Computed values

Compound  Case  Method  Remark  Binding energy (positive if bound) relative to 2 separate atoms of interstitial F 7.2 Å into the Si (Fermi level at the VBM of Si) [eV]  Binding energy (positive if bound) relative to 2 separate atoms of interstitial F 7.2 Å into the Si (Fermi level at mid-gap of Si) [eV]  Binding energy (positive if bound) relative to 2 separate atoms of interstitial F 7.2 Å into the Si (Fermi level at the CBM of Si) [eV]
O vacancy with added 2 F near the interface of SiO2 on Si(001) (model 2)  in the silicon, 0.8 Å away from interface 1  r²SCAN  one site in one model; not checked against measurements  3.12  3.88  3.66